First-principles data

Q: What does PBEsol give for CuAlCr4S8 (F-43m) (+2% biaxial strain parallel to (111)) (remark: doubtful)?
A: The N(E) within ~0.4 eV of EF is 0.120 states/eV per atom and the spin polarization near the Fermi level is 31.01 %.